Simulation summary

Compound; Case; Theory; Remark; Result
Ta(NtBu)(NEt2)3 adsorbed on bare C54-TiSi2(001); molecular adsorption, coverage 0.64 nm⁻²; r²SCAN+rVV10; "partly dissociated, with a bond stretched by over 18%; the thin slab distorts; the surface is metastable, as it has a lower form; at best metastable, as a reacted form is lower in r2SCAN+rVV10; a bond of the surface opens"; "total Bader charge summed over the adsorbate atoms, net of nuclear charge -0.41 e; work function shift upon adsorption -0.73 eV"
Si(CH3)3* on Mo(110); -; rev-vdW-DF2; -; "q_Bader(ads) -0.33 e; adsorption-induced work function change at a coverage of one adsorbate per 1.12 nm² -0.66 eV; largest harmonic frequency of the adsorbed species 3029 1/cm"
BH3 adsorbed on Ru(0001) precovered with 5.9 Cl per nm²; 1.02 nm² cell; rev-vdW-DF2; -; "q_Bader(ads) -0.23 e; adsorbate-induced work function change 0.11 eV; largest harmonic frequency of the adsorbed species 2506 1/cm"
Hf(NEt2)4 adsorbed on dried amorphous SiO2, with strained, exposed Si and 1.4 free OH per nm²; coverage 0.34 per nm², intact; r²SCAN+rVV10; "one small patch, and a learned potential made the glass; the surface is metastable, as it has a lower form; at best metastable, as a reacted form is lower in r2SCAN+rVV10"; "total Bader charge summed over the adsorbate atoms, net of nuclear charge 0.10 e; change in vacuum level on adsorption -0.77 eV"
BCl3 adsorbed on bare Ni(111); coverage 1.20 per nm², intact; r²SCAN+rVV10; at best metastable, as a reacted form is lower in r2SCAN+rVV10; "total Bader charge summed over the adsorbate atoms, net of nuclear charge -0.61 e; work function shift upon adsorption -0.20 eV; modulus of the adsorbate's Hirshfeld-projected spin magnetic moment 0.08 μB"
H2 adsorbed on Si-terminated tetragonal MoSi2(112) precovered with 14.5 O per nm²; 1.24 nm² cell; rev-vdW-DF2; "the surface itself rearranges; the layer has a lower arrangement that the search missed; may include a further rebuilding of the surface"; "q_Bader(ads) 0.00 e; adsorbate-induced work function change -0.04 eV; largest harmonic frequency of the adsorbed species 4255 1/cm"
CH3CH* on W(110); -; rev-vdW-DF2; -; "q_Bader(ads) -0.80 e; adsorption-induced work function change at a coverage of one adsorbate per 1.14 nm² -0.44 eV; largest harmonic frequency of the adsorbed species 3009 1/cm"
MoI* on Si-terminated Mo3Si(110); -; rev-vdW-DF2; -; "q_Bader(ads) 0.04 e; adsorption-induced work function change at a coverage of one adsorbate per 1.35 nm² 0.33 eV; largest harmonic frequency of the adsorbed species 253 1/cm"
H2S adsorbed on bare TiN(100); coverage 0.86 per nm², intact; r²SCAN+rVV10; the program warned about an electronic state; "total Bader charge summed over the adsorbate atoms, net of nuclear charge 0.00 e; work function shift upon adsorption -0.23 eV"
N2O adsorbed on hydroxylated α-Al2O3(0001), with 15.3 bridging OH per nm²; coverage 0.73 per nm², intact; r²SCAN+rVV10; -; "total Bader charge summed over the adsorbate atoms, net of nuclear charge -0.01 e; change in vacuum level on adsorption 0.00 eV"
Al/Sc-terminated Al3Sc(111) with adsorbed NH2; -; rev-vdW-DF2; -; "q_Bader(ads) -0.81 e; adsorption-induced work function change at a coverage of one adsorbate per 1.16 nm² -0.30 eV; largest harmonic frequency of the adsorbed species 3401 1/cm"